1. cubic CsAuCl<sub>3</sub>, r2SCAN-optimized geometry: PBEsol + Boltzmann transport with a constant relaxation time (remark: the same calculation in r2SCAN missed its lab check on Hall coefficients for a constant mean free path; without dispersion, so weakly bound layers or chains may lie too far apart) ordinary Hall coefficient for ω<sub>cτ</sub> ≪ 1 at 295 K (R<sub>H</sub> < 0 for electrons) 5.72 ×10⁻¹⁰ m³/C
2. skutterudite LaRu<sub>4</sub>Sb<sub>12</sub>, r2SCAN-optimized geometry: r²SCAN+SOC + Boltzmann transport with a constant mean free path (remark: the same calculation in r2SCAN missed its lab check) ordinary Hall coefficient for ω<sub>cτ</sub> ≪ 1 at 295 K (R<sub>H</sub> < 0 for electrons) 13.9 ×10⁻¹⁰ m³/C
3. hexagonal Li2 Sb1 (P-62c), r2SCAN-optimized geometry: r²SCAN + Boltzmann transport with a constant relaxation time (remark: this method missed its lab check on Hall coefficients for a constant mean free path; a component's sign depends on the scattering that is assumed; may not be converged; so anisotropic that a polycrystal's value can lie far from the mean) low-field Hall coefficient R<sub>0</sub> for H ∥ a at T = 295 K 11.1 ×10⁻¹⁰ m³/C, low-field ordinary Hall coefficient R<sub>H</sub> at 295 K for B ∥ c 28.0 ×10⁻¹⁰ m³/C, direction-averaged ordinary low-field Hall coefficient R<sub>H</sub> at 295 K (negative for electrons) 16.8 ×10⁻¹⁰ m³/C
4. B2 ScRu (Pm-3m): RPBE + Boltzmann transport with electron-phonon scattering (remark: the same calculation in r2SCAN missed its lab check on Hall coefficients for a constant mean free path) ordinary Hall coefficient for ω<sub>cτ</sub> ≪ 1 at 295 K (R<sub>H</sub> < 0 for electrons) 0.877 ×10⁻¹⁰ m³/C, Hall mobility limited by electron-phonon scattering at T = 295 K 10 cm² V⁻¹ s⁻¹
5. cubic Hg1 Tl1 (Pm-3m): RPBE + Boltzmann transport with electron-phonon scattering (remark: the same calculation in r2SCAN missed its lab check on Hall coefficients for a constant mean free path; the mean free path is too short for Boltzmann transport to be reliable; the phonons aren't converged) ordinary Hall coefficient for ω<sub>cτ</sub> ≪ 1 at 295 K (R<sub>H</sub> < 0 for electrons) -2.78 ×10⁻¹⁰ m³/C, Hall mobility limited by electron-phonon scattering at T = 295 K 4.1 cm² V⁻¹ s⁻¹
6. orthorhombic B2 Lu1 Ru1 (Pnma), relaxed using the r2SCAN functional, b the shortest axis and c the longest: r²SCAN+SOC + Boltzmann transport with a constant mean free path (remark: the same calculation in r2SCAN missed its lab check) low-field Hall coefficient R<sub>0</sub> for H ∥ a at T = 295 K 2.83 ×10⁻¹⁰ m³/C, weak-field ordinary Hall coefficient at 295 K with the magnetic field along the b axis 6.88 ×10⁻¹⁰ m³/C, low-field ordinary Hall coefficient R<sub>H</sub> at 295 K for B ∥ c 2.03 ×10⁻¹⁰ m³/C, direction-averaged ordinary low-field Hall coefficient R<sub>H</sub> at 295 K (negative for electrons) 3.91 ×10⁻¹⁰ m³/C
7. SnMo<sub>6</sub>Se<sub>8</sub> Chevrel phase, r2SCAN-optimized geometry: r²SCAN+SOC + Boltzmann transport with a constant relaxation time (remark: the same calculation in r2SCAN missed its lab check on Hall coefficients for a constant mean free path; the mean Hall coefficient's sign depends on the scattering that is assumed) low-field Hall coefficient R<sub>0</sub> for H ∥ a at T = 295 K -4.86 ×10⁻¹⁰ m³/C, low-field ordinary Hall coefficient R<sub>H</sub> at 295 K for B ∥ c -19.5 ×10⁻¹⁰ m³/C, direction-averaged ordinary low-field Hall coefficient R<sub>H</sub> at 295 K (negative for electrons) -9.74 ×10⁻¹⁰ m³/C
8. cubic Au1 Ga1 Li2 (F-43m), r2SCAN-optimized geometry: PBEsol + Boltzmann transport with a constant relaxation time (remark: the same calculation in r2SCAN missed its lab check on Hall coefficients for a constant mean free path) ordinary Hall coefficient for ω<sub>cτ</sub> ≪ 1 at 295 K (R<sub>H</sub> < 0 for electrons) 1.06 ×10⁻¹⁰ m³/C